Computed values

With LAK on r²SCAN geometries, we obtain for an O atom (bonded to 1 In and 2 Ga; 2.78 Å from the defect) at an O vacancy holding one H (charge -1; as H on metal; the missing O was bonded to 2 In and 1 Ga; nearest metals Ga at 1.8 Å, In at 2.2 Å, In at 2.5 Å, Ga at 3.2 Å and In at 3.5 Å) in underdense amorphous InGaZnO4 of density 5.24 g/cm³ (remark: such values missed their lab check; a learned potential made the glass; metals trap two of the electrons, and in HSE06 such forms are almost never as stable as charge +1; includes a lasting rearrangement of the glass) a nuclear quadrupole coupling constant C_Q of ¹⁷O of 4.47 MHz.